Computed values

compound  symmetry  system  theory  surface energy per unit area [J m⁻²]
MnB4O7(010) surface  Cmcm  top layer O, then 2 B, Mn, 4 O and 2 O  r²SCAN+U  0.77
HfCuSi2(100) surface  P4/nmm  top layer HfCuSi2, then HfCuSi2  r²SCAN  2.09
CuAl3As2Se2(114) surface  P-4m2  top layer CuAl3As2Se2, then CuAl3As2Se2  r²SCAN  0.67
AgScS2(10-12) surface  P-3m1  top layer S, then AgSc  r²SCAN  0.51
Pt2Al3  P-3m1  (01-11) surface, ending in Al over Pt  r²SCAN  1.34
BaCuScSeS2(100) surface  Cmcm  top layer BaCuScSeS2, then BaCuScSeS2  r²SCAN  0.73
Sr4Sn3O10(102) surface  I4/mmm  top layer SnO2, then SrO, SrO, SnO2 and SrO  r²SCAN  1.47
InV2O6  P-1  (110) surface, ending in 2 O over 2 O and V2O  r²SCAN+U  0.70
Co21Ge2B6(111) surface  Fm-3m  top layer 3 Co, then 3 Co and 3 B  r²SCAN  2.29
C16H12CoN6S2  C2/c  (100) surface, ending in half a plane of H over H, C, C, H, C, C, half a plane of H and C  r²SCAN+rVV10  0.15
Ni3S4  Fd-3m  (111) surface, ending in half a plane of Ni over S  r²SCAN  0.99
Ba2La2CoTe2O12(01-15) surface  R-3  top layer LaO2, then Ba  r²SCAN+U  1.28
Cu2O(110) surface  Imma  top layer a half-occupied layer of Cu, then O  r²SCAN  0.86
CdSO4  Cmcm  (110) surface, ending in O over S and 2 O  r²SCAN  0.71
Mo3Ir  Pm-3n  (111) surface, ending in half a plane of Ir over 3 Mo  r²SCAN  3.05
Li23Sr6(110) surface  Fm-3m  top layer a half-occupied layer of Li, then 2 Sr  r²SCAN  0.51
SrMg2Pt(100) surface  Cmcm  top layer SrMg2Pt, then SrMg2Pt  r²SCAN  0.86
GeSi3(100) surface  P-4m2  top layer a half-occupied layer of Si, then GeSi  r²SCAN  1.72
Ca4IrGa(110) surface  C2/c  top layer CaGa, then Ca  r²SCAN  0.67
AgMgGaSe3(010) surface  Cm  top layer AgMgGaSe3, then AgMgGaSe3  r²SCAN+rVV10  0.46
Sc3Hf2Si4(110) surface  P4_12_12  top layer a half-occupied layer of Sc, then 2 Si  r²SCAN  1.71
Ca2Ti7O16(2-1-13) surface  R-3  top layer 5 O, then 3 O  r²SCAN  0.71
Ag2FeF6(001) surface  C2/m  top layer a half-occupied layer of Ag, then 3 F  r²SCAN  0.48
TlBiTe2(10-11) surface  R-3m  top layer a half-occupied layer of Bi, then Te  r²SCAN+rVV10  0.44